Simulation summary

Task: estimate the HSE06 result for tetragonal Mg2ScPd3 [P4/mmm] (remark: doubtful: it includes the strain energy of another functional's geometry).
Answer: energy of formation -0.9 eV per atom

Task: estimate the r²SCAN result for tetragonal CoAl8 [I4/mmm].
Answer: density of states within about 0.2 eV of the Fermi level 0.517 states/eV per atom

Task: estimate the B1WC result for tetragonal Ba3ZnN2O [P4/mmm].
Answer: calculated smallest direct gap 1.372 eV

Task: estimate the r²SCAN result for rhombohedral Nb3Mo3PbGe [R3].
Answer: elastic constant C33 313.2 GPa, elastic constant C44 109.9 GPa, Poisson's ratio (Hill average) 0.293, longitudinal speed of sound in a polycrystal 5.686 km/s, transverse speed of sound in a polycrystal 3.074 km/s and elastic Debye temperature 397.2 K

Q: What does GGA-PBEsol give for orthorhombic BaGa4O7 [Pmn21] (biaxially strained by +0.5% in the (001) plane)?
A: The hole mass (harmonic mean over directions) is 1.528 m_e, the energy relative to the unstrained cell is 0.052 meV/atom and the mean in-plane stress, positive in tension is 0.408 GPa.

Task: estimate the r²SCAN result for gamma-CsPbI3 [Pnma] (+1.5% biaxial strain in the (001) plane, other dimensions held).
Answer: energy relative to the unstrained cell 1.671 meV/atom and mean in-plane stress, positive in tension 0.397 GPa

Task: estimate the r²SCAN result for monoclinic Ag5SbS4 [C2/m] (ε = +2% along [100], all other strain components zero).
Answer: mean distance to the nearest neighbour 2.590 Å, shortest distance from S to its first shell of neighbours 2.512 Å and longest distance from S to its first shell of neighbours 2.965 Å

Q: What does BEEF-vdW give for tetragonal Sc5Bi4Te [I4/mmm]?
A: The volume is 28 Å³ per atom.

Q: What does HSE06 give for orthorhombic CdZrO3 [Pnma] (at 5 gigapascals)?
A: The calculated smallest direct gap is 4.297 eV.

Q: What does EAM (force field) give for tetragonal Pt2PdFe9 [P4/mmm]?
A: The shear modulus (Hill average) is 33.04 GPa, the Young's modulus (Hill average) is 92.36 GPa, the elastic constant C11 is 177.1 GPa, the elastic constant C12 is 136.6 GPa, the elastic constant C13 is 148.2 GPa and the elastic constant C33 is 148.3 GPa.

Q: What does r²SCAN+rVV10 give for La4PdO8 [Cmmm]?
A: The energy of formation is -3.0 eV per atom.

Q: What does HSEsol give for NiCo2Cu2Al [Imm2] (on the lattice of IrCo2Cu2Al)?
A: The calculated band gap is 0.0 eV.